Computed values

rhombohedral ScRh(BO3)2 (R-3) by r2SCAN, quasi-harmonic to first order -> mean linear thermal expansion coefficient at 300 K from r2SCAN 4.5 ×10⁻⁶ K⁻¹, average linear thermal expansion coefficient from 300 to 1000 K calculated with r2SCAN 5.9 ×10⁻⁶ K⁻¹, average Grüneisen parameter at 300 K (r2SCAN) 0.94, α_V B_T (300 K, r²SCAN) 2.48 MPa/K
cubic beryllium telluride (F-43m), temperature: 900, bands: hse06, carriers: electrons, doping: 19 by strained cells' levels (r2SCAN, without spin-orbit coupling) -> deformation potential constant E_1 for electrons 2.8 eV
orthorhombic InWO4 (Pmn2_1) by r2SCAN (remark: with spin-orbit coupling) -> energy relative to the most stable decomposition products 51 meV per atom
trigonal Re3Ru2OsB9 (P3m1) by r2SCAN -> bulk modulus K 346 GPa
cubic NaCu2 (Fd-3m) by r2SCAN -> magnetization M 0.00 μB/atom
tetragonal AuO (P4_2/mmc) by r2SCAN -> bulk modulus K 145 GPa
orthorhombic CdGaAsS (Pmn2_1) by r2SCAN+rVV10 -> volumetric mass density 5.08 g/cm^3, energy relative to the most stable decomposition products 11 meV per atom, cohesive energy 3.23 eV atom⁻¹
cubic LiTaIrAl (F-43m), temperature: 300, mass of: Al, mass: 1.0 by Boltzmann equation in r2SCAN, with Al's mass set to 1 -> coherence fraction κ_C/(κ_P + κ_C) at 300 K from r2SCAN BTE calculations with one element's mass modified 0.36 %, Γ_4ph/Γ_total of heat-carrying phonons at 300 K (r2SCAN, BTE, mass of one element changed) 12.0 %, Λ_50 at 300 K (phonon BTE, r2SCAN, mass of one element changed) 173.4 nm, a-axis lattice thermal conductivity κ_lat at 300 K with mass substitution on one element (r2SCAN, phonon BTE) 65.63 W/mK, b-axis lattice thermal conductivity at 300 K (BTE, r2SCAN) with the atomic mass of one element changed 65.63 W/mK, κ_L along c at 300 K (r2SCAN BTE, mass of one atomic species changed) 65.63 W/mK